DFT results

| Compound | Space group | Case | Functional | Remark | Result |
|---|---|---|---|---|---|
| BaZn₃(BO₃)₂F₂ | P3̄ | (101̄0) facet, terminated by a half layer of BaZn over O | r2SCAN | - | change in distance of the outermost Ba atoms from the slab midplane on relaxation -0.26 Å; change in distance of the outermost Zn atoms from the slab midplane on relaxation -0.54 Å |
| GaS | R3̄m | Cl substitutional on S | r2SCAN+rVV10 with HSE06 band edges | - | emission FWHM at 300 K for hole capture in charge state -1 0.45 eV |
| 4H-SiC | - | Mg–Sc complex (Mg_Si–Sc_Si) | r2SCAN | - | pair binding energy (energy cost of separating the pair) for Mg_Si⁺¹ + Sc_Si⁰ ⇌ (Mg_Si-Sc_Si)⁺¹ -0.03 eV; pair binding energy (energy cost of separating the pair) for Mg_Si⁰ + Sc_Si⁰ ⇌ (Mg_Si-Sc_Si)⁰ 0.14 eV; pair binding energy (energy cost of separating the pair) for Mg_Si⁰ + Sc_Si⁻¹ ⇌ (Mg_Si-Sc_Si)⁻¹ 0.04 eV; pair binding energy (energy cost of separating the pair) for Mg_Si⁻¹ + Sc_Si⁻¹ ⇌ (Mg_Si-Sc_Si)⁻² -0.30 eV; pair binding energy (energy cost of separating the pair) for Mg_Si⁻² + Sc_Si⁻¹ ⇌ (Mg_Si-Sc_Si)⁻³ -0.91 eV |
| HfTiO₄ | P1̄ | Nb substitutional on Hf | HSE06 | - | (+1/0) thermodynamic transition level above the valence band edge 3.74 eV; (+1/0) thermodynamic transition level below the conduction band edge 1.22 eV; (0/−1) thermodynamic transition level above the valence band edge 4.30 eV; (0/−1) thermodynamic transition level below the conduction band edge 0.65 eV |
| Zr2V2C3 | C2/m | neutral V vacancy, V-rich | r2SCAN | - | ΔEf without atomic relaxation 5.22 eV; net moment change 0.0 Bohr magnetons |
| 2H-SnS₂ | P3̄m1 | Sn-on-S antisite defect, in the growth that favours it most | r2SCAN+rVV10 with HSE06 band edges | further charges may be stable | charge-state -2 formation energy (EF at the VB maximum) 6.56 eV |
| Na₃CoO₃ | P1̄ | (100) facet, terminated by Na over Co, from the bulk band edges | HSE06 | - | electron affinity 1.35 eV |
| Rb₂PuCl₅ | Pnma | (100) facet, terminated by Cl over Cl and 2 Rb | r2SCAN+rVV10 | - | μ_loc (topmost Pu atoms) 4.70 Bohr magnetons |
| molybdenite (MoS₂) | P6₃/mmc | C–F complex (C_S–F_S) | r2SCAN | - | pair binding energy (energy cost of separating the pair) for C_S⁰ + F_S⁰ ⇌ (C_S-F_S)⁰ 0.82 eV; pair binding energy (energy cost of separating the pair) for C_S⁻¹ + F_S⁰ ⇌ (C_S-F_S)⁻¹ 0.96 eV |
| YSi₃N₅ | P2₁2₁2₁ | Mg substitutional on Y | r2SCAN with HSE06 band edges | further charges may be stable | photoluminescence linewidth at 300 K for recombination of a conduction-band electron with the defect in charge state 0 0.64 eV |
| YScO₃ | P6₃/mmc | (101̄2) facet, terminated by a half layer of O over ScO | r2SCAN | - | position of filled surface states above the valence band edge 0.33 eV; mean of the two principal surface stresses (tension positive) 2.7 N/m |
| La2Si3O9 | C2/m | (100) surface, ending in O over LaO | r2SCAN | - | surface formation energy 1.36 J/m2 |
| bixbyite In₂O₃ | - | interstitial Si (Siᵢ) diffusion, net charge +4 | RPA+ on r2SCAN's orbitals | this method missed its lab check | E_mig for diffusion in three dimensions 2.35 eV |
| HfZr₄Zn₅ | P4/mmm | (101) facet, terminated by ZrZn over ZrZn and HfZn | r2SCAN | - | surface formation energy 2.04 J/m2 |
| Cu₂CdSiS₄ | Pmn2₁ | Ni substitutional on Cu | r2SCAN with HSE06 band edges | - | photoluminescence linewidth at 300 K for recombination of a conduction-band electron with the defect in charge state +1 0.23 eV |
| Cu2SiSe3 | Cc | Ni on Cu's site, site 4a at 0.01 0.25 0.5 | r2SCAN with HSE06 band edges | - | zero-phonon line energy E_ZPL for capture of an electron by the defect with charge +1 0.84 eV; relaxation energy for electron capture in charge state +1 0.10 eV; vertical emission energy for radiative electron capture by the +1 state 0.75 eV; photoluminescence linewidth at 300 K for recombination of a conduction-band electron with the defect in charge state +1 0.17 eV |